## Zn3CrN4 (space group Pmn21, #31), calculated at 300 K
r2SCAN meta-GGA results
lattice thermal conductivity: 29 W/(m K)
isotopically pure lattice thermal conductivity: 30 W/(m K)
lattice thermal conductivity in 100 nm grains: 9.0 W/(m K)
lattice thermal diffusivity: 11 mm²/s
isochoric heat capacity: 2.71 MJ/(m³ K)
heat capacity weighted anharmonic linewidth percent of frequency: 1.6